DFT results

HSE06 on r2SCAN geometries gives an O atom (bonded to 2 Ga and 1 Zn; 2.64 Å from the defect) at an O vacancy (charge +2; the missing O was bonded to 1 In, 1 Ga and 1 Zn; nearest metals Zn at 1.9 Å, In at 2.2 Å, Ga at 2.5 Å, Ga at 3.2 Å and Ga at 3.3 Å) in amorphous InGaZnO4 of low density (4.75 g/cm³) (remark: such values missed their lab check; a learned potential made the glass) a NQCC C_Q for ¹⁷O of 5.65 MHz.